First-principles data

[LAK on r2SCAN geometries] amorphous phase of InGaZnO₄ (270 K/ps quench), H atom (neighbours Ga at 1.60 Å (which has 3 O), In at 1.98 Å (4 O); nearest O at 2.51 and 2.56 Å) at an O vacancy holding one H (charge -1; as H on metal; the missing O was bonded to 2 In, 1 Ga and 1 Zn; nearest metals Zn at 1.8 Å, In at 1.8 Å, Ga at 1.9 Å, In at 2.7 Å and Ga at 3.3 Å) (remark: such values missed their lab check, which had only other elements; a learned potential made the glass; it may ionize in a larger cell; metals trap two of the electrons, and in HSE06 such forms are almost never as stable as charge +1; includes a lasting rearrangement of the glass): quadrupolar coupling C_Q(²H) = 0.089 MHz, asymmetry parameter η of the electric field gradient tensor = 0.13